First-principles data

With the study of a defect in HSE06 (with r²SCAN's lattice and size correction), we obtain for Ga on the Sr site in SrGe(PO₄)₂ (space group C2/c) a HSE06 donor charge transition level below the conduction band minimum of 3.64 eV, an E_A − E_VBM of the defect (HSE06) of 3.11 eV and a distance of the deepest charge transition level from the closer band edge, calculated with HSE06 of 3.11 eV.

With r²SCAN+rVV10, we obtain for the Sr-Au-Hg compound Sr₂Au₂Hg (space group P4/mbm) a relative area of the {001} form in the equilibrium morphology of 0.3 %.

With r²SCAN+rVV10, we obtain for MgCoOS (space group P6₃mc) a ΔE_f of -1.51 eV atom⁻¹.

Calculations on CsBaI₃ (cesium barium iodide) (space group Cmcm) with r²SCAN+rVV10 yield a ΔE_f of -1.94 eV atom⁻¹.